Computed values

PdFeZn2 (P4/mmm) by GGA-PBE => mean density of states in a window of roughly ±0.2 eV centred on E_F 0.483 states/eV per atom, average Fermi velocity 4.713 10⁵ m/s, DOS spin polarization near E_F -46.74 %, maximum atom-resolved spin moment 2.341 Bohr magnetons
rock-salt YS (Fm-3m) by GGA-PBEsol => mean density of states in a window of roughly ±0.2 eV centred on E_F 0.437 states/eV per atom, average Fermi velocity 9.024 10⁵ m/s, melting temperature T_m 2553 K; vs experimental value: melting point 2040 °C, or 2313 K
Al2Cu (Immm, no. 71) by LAK => mean density of states in a window of roughly ±0.2 eV centred on E_F 0.344 states/eV per atom
CsCl-type LaZn (Pm-3m) by r²SCAN => mean density of states in a window of roughly ±0.2 eV centred on E_F 1.004 states/eV per atom, average Fermi velocity 4.111 10⁵ m/s
AgPt2AsO4 (Immm, no. 71) by GGA-PBEsol => mean density of states in a window of roughly ±0.2 eV centred on E_F 0.747 states/eV per atom
TiNbAl2 (Fm-3m, no. 225) by optB88-vdW => mean density of states in a window of roughly ±0.2 eV centred on E_F 1.036 states/eV per atom, average Fermi velocity 3.227 10⁵ m/s
Mg2CeLa (Fm-3m, no. 225), -1% isotropic strain within the (001) plane by r2SCAN+rVV10 => mean density of states in a window of roughly ±0.2 eV centred on E_F 1.739 states/eV per atom, average Fermi velocity 1.522 10⁵ m/s, DOS spin polarization near E_F 46.35 %, maximum atom-resolved spin moment 0.946 Bohr magnetons
VNbO4 (Cmmm, no. 65) by r²SCAN => mean density of states in a window of roughly ±0.2 eV centred on E_F 0.392 states/eV per atom, DOS spin polarization near E_F 85.10 %, maximum atom-resolved spin moment 1.669 Bohr magnetons
WMoN2 (P3m1, no. 156), +1% isotropic strain within the (0001) plane by LDA => mean density of states in a window of roughly ±0.2 eV centred on E_F 0.343 states/eV per atom, strain-induced change in total energy 4.551 meV per atom, mean biaxial stress (tension positive) 7.684 GPa
MgOsP2 (R3m, no. 160) by LDA => mean density of states in a window of roughly ±0.2 eV centred on E_F 0.910 states/eV per atom, average Fermi velocity 3.194 10⁵ m/s
Cu2CdSn (P-6m2, no. 187), (11-20) biaxial strain, ε_∥ = +2.4%, ε_⊥ = 0 by GGA-PBEsol => mean density of states in a window of roughly ±0.2 eV centred on E_F 0.449 states/eV per atom, average Fermi velocity 9.705 10⁵ m/s, mean biaxial stress (tension positive) 4.399 GPa
Sc3CoC4 (Immm, no. 71), -2% isotropic strain within the (001) plane by GGA-PBE => mean density of states in a window of roughly ±0.2 eV centred on E_F 0.375 states/eV per atom, strain-induced change in total energy 11.99 meV per atom, mean biaxial stress (tension positive) -8.743 GPa
ZrCl3 (P63/mcm, no. 193) by GGA-PBEsol (remark: doubtful) => mean density of states in a window of roughly ±0.2 eV centred on E_F 0.402 states/eV per atom
MgCd2 (C2/m), +1% biaxial strain in the (001) plane by GGA-PBEsol => mean density of states in a window of roughly ±0.2 eV centred on E_F 0.289 states/eV per atom, strain-induced change in total energy 0.901 meV per atom, mean biaxial stress (tension positive) 0.813 GPa
CaRu2ZrO6 (R32, no. 155) by GGA-PBE => mean density of states in a window of roughly ±0.2 eV centred on E_F 0.610 states/eV per atom, DOS spin polarization near E_F -32.73 %, maximum atom-resolved spin moment 0.582 Bohr magnetons
Ba2Cu2PSb (P-6m2, no. 187), +2% isotropic strain within the (0001) plane by GGA-PBEsol (remark: doubtful) => mean density of states in a window of roughly ±0.2 eV centred on E_F 0.182 states/eV per atom, strain-induced change in total energy 6.528 meV per atom
MgReN2 (P63/mmc, no. 194) by r2SCAN+rVV10 => mean density of states in a window of roughly ±0.2 eV centred on E_F 0.723 states/eV per atom
In2GaAlSe6 (R3, no. 146), -1% strain applied along the [11-20] axis by GGA-PBE (remark: doubtful: the k-mesh, or the interpolation on it, may be too coarse) => mean density of states in a window of roughly ±0.2 eV centred on E_F 0.017 states/eV per atom
Hg2Ga (P-62m) by WC => mean density of states in a window of roughly ±0.2 eV centred on E_F 0.380 states/eV per atom
TiTaC2 (R-3m, no. 166) by LAK => mean density of states in a window of roughly ±0.2 eV centred on E_F 0.271 states/eV per atom, average Fermi velocity 7.440 10⁵ m/s
Ta2AsP (Imm2, no. 44), -0.75% isotropic strain within the (001) plane by PBE+SOC => mean density of states in a window of roughly ±0.2 eV centred on E_F 0.124 states/eV per atom
Sb4PI (P4mm, no. 99) by rev-vdW-DF2 => mean density of states in a window of roughly ±0.2 eV centred on E_F 0.493 states/eV per atom
Ti4CoAlN2 (P-6m2, no. 187), under 4.5 GPa by LAK => mean density of states in a window of roughly ±0.2 eV centred on E_F 0.724 states/eV per atom
TiMoAl6 (Cmmm) by SCAN => mean density of states in a window of roughly ±0.2 eV centred on E_F 0.215 states/eV per atom
LiCNi3 (Pm-3m, no. 221), in the MgCNi3 lattice by LDA => mean density of states in a window of roughly ±0.2 eV centred on E_F 0.928 states/eV per atom, DOS spin polarization near E_F 14.32 %, maximum atom-resolved spin moment 0.145 Bohr magnetons
Pb3Si2C (I-4m2, no. 119) by PW91 => mean density of states in a window of roughly ±0.2 eV centred on E_F 0.245 states/eV per atom
La2Sb (I4/mmm, no. 139), +2% isotropic strain within the (001) plane by BLYP => mean density of states in a window of roughly ±0.2 eV centred on E_F 1.468 states/eV per atom
LaPd2In (P63/mmc, no. 194), under 2 GPa by r²SCAN (remark: doubtful: the average over energy may be far from the value at the Fermi level itself, and can even change the other way) => mean density of states in a window of roughly ±0.2 eV centred on E_F 0.505 states/eV per atom
WHfCN (P4/mmm, no. 123) by GGA-PBEsol => mean density of states in a window of roughly ±0.2 eV centred on E_F 0.492 states/eV per atom, average Fermi velocity 6.471 10⁵ m/s
IrRuGeSi (Pmn21, no. 31) by r²SCAN => mean density of states in a window of roughly ±0.2 eV centred on E_F 0.255 states/eV per atom
Ba2SbTaO6 (P4/mmm, no. 123) by GGA-PBE => mean density of states in a window of roughly ±0.2 eV centred on E_F 0.112 states/eV per atom
Ta2ZnSi (Pmmm, no. 47), in the Ta2ZnGe lattice by RPBE => mean density of states in a window of roughly ±0.2 eV centred on E_F 0.461 states/eV per atom